r²SCAN predicts that diffusion of the Mg$_\text{In}$-V$_\text{In}$ complex in InP (-4 charge state) (remark: The guest and the vacancy have formal charges of one sign, so they may repel, and be kept together only by the definition; In r2SCAN a form with the empty site further from the guest, or the host further rearranged, lies up to 0.2 eV below the lowest compact form) has an E$_{m}$ (3D) of 1.62 eV and an energy of the highest saddle point for an impurity jump of 1.23 eV.

HSE06 gives a (100) slab of inverse spinel MgGa$_{2}$O$_{4}$ (P4$_{1}$22) (a half layer of Ga$_{2}$O$_{4}$ termination above MgGa$_{3}$O$_{4}$, from the bulk band edges) an E$_{vac}$ − E$_{CBM}$ of 3.80 eV.

r2SCAN+rVV10 with HSE06 band edges predicts that an In-on-Sc antisite defect in ScInTe$_{3}$ (Cmc2$_{1}$) has a (−1/0) acceptor level above the valence band of 1.03 eV and a (−1/0) acceptor level below the conduction band of 0.13 eV.

r2SCAN+rVV10 gives a (100) slab of C$_{6}$H$_{16}$Ag$_{2}$Cl$_{4}$N$_{2}$ (P2$_{1}$/c) (Ag termination above Cl) a vertical relaxation of surface silver (negative towards the centre of the slab) of -0.68 angstrom.

r²SCAN gives a (101) slab of Cr$_{3}$Al$_{4}$ (I4/mmm) (a half layer of Cr termination above Al and Cr) a tensile surface stress τ averaged over in-plane directions of 1.5 N/m.

HSE06 predicts that a random alloy of Hg0.629Zn0.371Se (F-43m) has a calculated VBM–CBM gap of 0.66 eV.

r2SCAN+rVV10 gives Sr$_{3}$Cu (Cmcm) an interlayer d-spacing of the bulk of 7.06 angstrom and a closest atomic contact between neighboring layers of 4.34 angstrom.

r2SCAN+rVV10 with HSE06 band edges predicts that an O-on-F antisite defect in SbOF$_{3}$ (P-1) (2i site at (0.23, 0.56, 0.52), in equilibrium with the host's decomposition products) (remark: further charges may be stable) has a formation energy with the Fermi level at midgap of 1.25 eV.